Computed values

An In atom (bonded to 6 O; 3.81 Å from the defect) at an O vacancy with one H 4.0 Å away (charge -1; as H on metal; the missing O was bonded to 2 In and 2 Zn; the metals nearest to the vacant site are Ga at 1.6 Å, In at 1.6 Å, Zn at 2.1 Å, Ga at 3.2 Å and Zn at 3.4 Å) in amorphous InGaZnO_x (In/Ga/Zn molar ratio 3/1/1) was studied in DFT (r2SCAN) (remark: such values missed their lab check, which had only other elements; a learned potential made the glass; it may ionize in a larger cell; metals trap two of the electrons, and in HSE06 such forms are almost never as stable as charge +1), where its C_Q (e²qQ/h) of ¹¹⁵In equals 163 MHz and its asymmetry parameter of the nuclear quadrupole interaction equals 0.77.

Within LAK on r²SCAN geometries, an In atom (bonded to 4 O; 3.25 Å from the defect) at an O vacancy holding one H (charge -1; as H on metal; the missing O was bonded to 3 In and 1 Ga; nearest metals In at 1.9 Å, Ga at 2.1 Å, In at 2.1 Å, In at 2.6 Å and In at 3.3 Å) in indium gallium oxide (amorphous, 2 In per 1 Ga) (remark: such values missed their lab check, which had only other elements; a learned potential made the glass; the structure isn't a minimum in HSE06; it may ionize in a larger cell; metals trap two of the electrons, and in HSE06 such forms are almost never as stable as charge +1) is found to have a C_Q (e²qQ/h) of ¹¹⁵In of 109 MHz.

An In atom (bonded to 5 O and 1 H; to 6 O without the defect; 2.13 Å from the defect) at an O vacancy holding two H (charge +2; as one H on metal and a hydroxyl; the missing O was bonded to 4 In; nearest metals In at 2.0 Å, In at 2.3 Å, In at 2.4 Å, In at 2.9 Å and In at 4.0 Å) in In2O3 in the amorphous state was studied in HSE06 on r²SCAN geometries (remark: such values missed their lab check, which had only other elements; a learned potential made the glass), where its C_Q (e²qQ/h) of ¹¹⁵In equals -247 MHz.

Within HSE06 on r²SCAN geometries, an In atom (bonded to 5 O; to 6 O without the defect; 3.03 Å from the defect) at an O vacancy holding two H (charge 0; as two H on metals; the missing O was bonded to 4 In; nearest metals In at 1.7 Å, In at 2.4 Å, In at 2.4 Å, In at 2.8 Å and Zn at 3.7 Å) in indium zinc oxide (amorphous, 2 In per 1 Zn) (remark: such values missed their lab check, which had only other elements; a learned potential made the glass; includes a lasting rearrangement of the glass; the sign means little, as η is near 1) is found to have a C_Q (e²qQ/h) of ¹¹⁵In of -190 MHz.